Computed values

crystal & space group & system & functional & remark & zirconium-91 principal hyperfine coupling (smallest in magnitude) [MHz] & intermediate-magnitude principal value of the ⁹¹Zr hyperfine tensor [MHz] & ⁹¹Zr hyperfine interaction tensor eigenvalue of greatest magnitude [MHz] \\
\hline
monoclinic ZrO2 & - & O–Hf defect pair (O_i–Hf_Zr), charge -1, spin 1/2, about C1 symmetry, nucleus: Zr with 8 O at 2.06 to 2.37 Å, 2.35 Å from the atom with the most spin & DFT-HSE06 & this charge is never the stable one; the isotropic part is numerically unsure by about 3 MHz; the isotropic part lacks core polarization & 3.54 & 4.53 & 4.86 \\
zircon-type ZrSiO4 & - & Si-site P, charge 0, spin 1/2, about Cs symmetry, nucleus: Zr with 8 O at 2.19 to 2.33 Å, with the most spin & DFT-HSE06 & hardly checked against measurements for such a metal; this charge is never the stable one; much of the isotropic part may be the PAW potential's error; the isotropic part is numerically unsure by about 3 MHz; the orbital term is left out, and may be large; the isotropic part lacks core polarization & 134 & 134 & 216 \\
ZrHfO4 & Pc & Sc–La defect pair (Sc_Hf–La_Hf), polar orthorhombic phase, Hf and Zr in alternate (001) planes, charge -1, spin 1/2, about C1 symmetry, nucleus: Zr with 7 O at 2.03 to 2.30 Å, 3.96 Å from the atom with the most spin & DFT-HSE06 & this charge is never the stable one; the isotropic part is numerically unsure by about 3 MHz; the isotropic part lacks core polarization & -13.7 & -14.1 & -30.2 \\